Computed values

The (100) surface plane of tetragonal MgSnZr [P4/nmm, tetragonal] (10.2 Å thin film) was studied in HSE12, where its mean density of states in a window of roughly ±0.2 eV centred on E<sub>F</sub> equals 0.414 states/eV per atom.

The (100) surface plane of tetragonal tantalum diboride [I4<sub>1</sub>/amd, tetragonal] (9.5 Å thin film) was studied in r2SCAN+D3(BJ)+SOC, where its mean density of states in a window of roughly ±0.2 eV centred on E<sub>F</sub> equals 0.219 states/eV per atom.